Simulation summary

| crystal | theory | forward barrier E_a,fwd, referenced to the adsorbed reactant [eV] | E_TS − E(gas-phase reactant) [eV] |
|---|---|---|---|
| CH₂CO* dissociation to CH₂C* + O* at the (100) surface of iridium | RPBE//rev-vdW-DF2 | 0.83 | -0.52 |